| Crystal | Symmetry | System | Theory | Largest screened d-shell local moment in the paramagnetic phase [μB] | Largest instantaneous d-shell moment m_inst [μB] | Quasiparticle mass enhancement |
|---|---|---|---|---|---|---|
| nickel aluminum selenide (Ni5AlSe2) | No. 139 | under biaxial strain of +2.25% in the (001) plane | PBEsol+DMFT | 0.093 | 1.020 | 1.424 |